Computed values

compound & system & functional & remark & result \\
\hline
the gas-phase reaction Ga(NH2)(NMe2)2 → Ga(NH2)(NMe2) + NMe2 & - & ωB97M(2)//PBE0-D3(BJ) & not checked against measurements & enthalpy of bond dissociation at 298 K 317.0 kJ/mol \\
gas-phase reaction ZnMe(NMe2) → ZnMe + NMe2 & - & r2SCAN-D4//PBE0-D3(BJ) & not checked against measurements & enthalpy of bond dissociation at 298 K 268.3 kJ/mol \\
gas-phase reaction ZrCp(OtBu)3 → ZrCp(OtBu)2 + OtBu & - & r2SCAN-D4//PBE0-D3(BJ) & not checked against measurements & enthalpy of bond dissociation at 298 K 432.3 kJ/mol \\
gas-phase reaction GaEt3(NCMe) → GaEt3 + MeCN & NCMe: acetonitrile & PBE0-D3(BJ) & this method missed its lab check & enthalpy of bond dissociation at 298 K 43.6 kJ/mol; entropy change of the reaction at 298 K and 1 bar 134 J/(mol K) \\
gas-phase reaction AlCl3(NH3) → AlCl3 + NH3 & - & PBE0-D3(BJ) & this method missed its lab check & enthalpy of bond dissociation at 298 K 157.8 kJ/mol; entropy change of the reaction at 298 K and 1 bar 137 J/(mol K) \\
the gas-phase reaction BEt3 → BEt2 + Et & - & PBE0-D3(BJ) & not checked against measurements & enthalpy of bond dissociation at 298 K 401.4 kJ/mol; entropy change of the reaction at 298 K and 1 bar 208 J/(mol K) \\
gas-phase reaction BHF2 → BF2 + H & - & ωB97M-V//PBE0-D3(BJ) & not checked against measurements & enthalpy of bond dissociation at 298 K 458.3 kJ/mol; Δ$_{r}$G (298 K, 1 bar) 424 kJ/mol; Δ$_{r}$G (500 K, 1 bar) 399 kJ/mol; Δ$_{r}$G (700 K, 1 bar) 374 kJ/mol \\
gas-phase reaction Ti(C5Me5)(NH2)3 → Ti(C5Me5)(NH2)2 + NH2 & - & r2SCAN-D4//PBE0-D3(BJ) & not checked against measurements & enthalpy of bond dissociation at 298 K 328.3 kJ/mol \\
gas-phase reaction TeMe(OiPr) → TeMe + OiPr & - & r2SCAN-D4//PBE0-D3(BJ) & not checked against measurements; spin-orbit coupling is treated only roughly & enthalpy of bond dissociation at 298 K 199.9 kJ/mol \\
the gas-phase reaction AsMe2(iPr) → AsMe2 + iPr & - & ωB97M-V//PBE0-D3(BJ) & - & enthalpy of bond dissociation at 298 K 248.8 kJ/mol; Δ$_{r}$G (298 K, 1 bar) 190 kJ/mol; Δ$_{r}$G (500 K, 1 bar) 150 kJ/mol; Δ$_{r}$G (700 K, 1 bar) 111 kJ/mol \\
gas-phase reaction Fe(CO)5 → Fe(CO)4 + CO & - & CCSD(T)//PBE0-D3(BJ) & a ground state's spin is unsure; the program warned about an electronic state; a large T1 diagnostic & enthalpy of bond dissociation at 298 K 188.2 kJ/mol \\
gas-phase reaction BMe3(AsH3) → BMe3 + AsH3 & - & ωB97M(2)//PBE0-D3(BJ) & this method missed its lab check; a ligand is only loosely held & enthalpy of bond dissociation at 298 K 2.9 kJ/mol \\
gas-phase reaction ZnH(SMe) → ZnH + SMe & - & CCSD(T)//PBE0-D3(BJ) & not checked against measurements & enthalpy of bond dissociation at 298 K 336.9 kJ/mol \\
gas-phase reaction GaH3(NH3) → GaH3 + NH3 & - & CCSD(T)//PBE0-D3(BJ) & - & enthalpy of bond dissociation at 298 K 84.7 kJ/mol \\
gas-phase reaction W(NtBu)2(OtBu)2 → W(NtBu)2(OtBu) + OtBu & - & PBE0-D3(BJ) & not checked against measurements & enthalpy of bond dissociation at 298 K 424.0 kJ/mol; entropy change of the reaction at 298 K and 1 bar 227 J/(mol K) \\
the gas-phase reaction Ti(NMe2)3(OH) → Ti(NMe2)3 + OH & - & PBE0-D3(BJ) & not checked against measurements & enthalpy of bond dissociation at 298 K 468.8 kJ/mol; entropy change of the reaction at 298 K and 1 bar 139 J/(mol K) \\
gas-phase reaction ZnMe(CH2SiMe3) → ZnMe + CH2SiMe3 & - & r2SCAN-D4//PBE0-D3(BJ) & the same calculation in ωB97M-V missed its lab check & enthalpy of bond dissociation at 298 K 291.1 kJ/mol \\
gas-phase reaction CrF2 → CrF + F & - & PBE0-D3(BJ) & - & enthalpy of bond dissociation at 298 K 482.7 kJ/mol; entropy change of the reaction at 298 K and 1 bar 114 J/(mol K) \\
the gas-phase reaction WF5(SMe) → WF5 + SMe & - & r2SCAN-D4//PBE0-D3(BJ) & not checked against measurements & enthalpy of bond dissociation at 298 K 258.6 kJ/mol \\
the gas-phase reaction IrBr2 → IrBr + Br & - & r2SCAN-D4//PBE0-D3(BJ) & not checked against measurements; spin-orbit coupling is treated only roughly & enthalpy of bond dissociation at 298 K 361.0 kJ/mol \\
gas-phase reaction In(triaz) → In + triaz & triaz: 1,3-diisopropyltriazenido & ωB97M-V//PBE0-D3(BJ) & not checked against measurements; unsure, as CCSD(T) disagrees; spin-orbit coupling is treated only roughly & enthalpy of bond dissociation at 298 K 301.2 kJ/mol; Δ$_{r}$G (298 K, 1 bar) 263 kJ/mol; Δ$_{r}$G (500 K, 1 bar) 234 kJ/mol; Δ$_{r}$G (700 K, 1 bar) 206 kJ/mol \\
gas-phase reaction TeCl(OSiMe3) → TeCl + OSiMe3 & - & PBE0-D3(BJ) & not checked against measurements; spin-orbit coupling is treated only roughly & enthalpy of bond dissociation at 298 K 267.2 kJ/mol; entropy change of the reaction at 298 K and 1 bar 161 J/(mol K) \\
gas-phase reaction Zr(vinyl)Cl3 → ZrCl3 + vinyl & - & PBE0-D3(BJ) & not checked against measurements & enthalpy of bond dissociation at 298 K 321.6 kJ/mol; entropy change of the reaction at 298 K and 1 bar 165 J/(mol K) \\
gas-phase reaction TaF3Cl2 → TaF2Cl2 + F & - & ωB97M(2)//PBE0-D3(BJ) & - & enthalpy of bond dissociation at 298 K 551.1 kJ/mol \\
gas-phase reaction MoI → Mo + I & - & ωB97M-V//PBE0-D3(BJ) & - & enthalpy of bond dissociation at 298 K 246.9 kJ/mol; Δ$_{r}$G (298 K, 1 bar) 222 kJ/mol; Δ$_{r}$G (500 K, 1 bar) 204 kJ/mol; Δ$_{r}$G (700 K, 1 bar) 187 kJ/mol \\
gas-phase reaction GeCl(NH2)3 → GeCl(NH2)2 + NH2 & - & ωB97M(2)//PBE0-D3(BJ) & not checked against measurements & enthalpy of bond dissociation at 298 K 371.3 kJ/mol \\
gas-phase reaction Zr(vinyl)(OMe)3 → Zr(OMe)3 + vinyl & - & ωB97M(2)//PBE0-D3(BJ) & not checked against measurements & enthalpy of bond dissociation at 298 K 333.1 kJ/mol \\
gas-phase reaction SnCl(NH2)3 → Sn(NH2)3 + Cl & - & ωB97M-V//PBE0-D3(BJ) & - & enthalpy of bond dissociation at 298 K 384.8 kJ/mol; Δ$_{r}$G (298 K, 1 bar) 346 kJ/mol; Δ$_{r}$G (500 K, 1 bar) 319 kJ/mol; Δ$_{r}$G (700 K, 1 bar) 291 kJ/mol \\
the gas-phase reaction GeMeF3 → GeMeF2 + F & - & ωB97M-V//PBE0-D3(BJ) & - & enthalpy of bond dissociation at 298 K 533.9 kJ/mol; Δ$_{r}$G (298 K, 1 bar) 488 kJ/mol; Δ$_{r}$G (500 K, 1 bar) 457 kJ/mol; Δ$_{r}$G (700 K, 1 bar) 426 kJ/mol \\
gas-phase reaction Ti(MeCp)Br3 → Ti(MeCp)Br2 + Br & - & ωB97M(2)//PBE0-D3(BJ) & - & enthalpy of bond dissociation at 298 K 306.0 kJ/mol \\
the gas-phase reaction RhCp(C4H6) → RhCp + butadiene & C4H6: butadiene & PBE0-D3(BJ) & not checked against measurements & enthalpy of bond dissociation at 298 K 325.1 kJ/mol; entropy change of the reaction at 298 K and 1 bar 202 J/(mol K) \\
gas-phase reaction SiH3(NCO) → SiH3 + NCO & - & r2SCAN-D4//PBE0-D3(BJ) & not checked against measurements & enthalpy of bond dissociation at 298 K 461.4 kJ/mol \\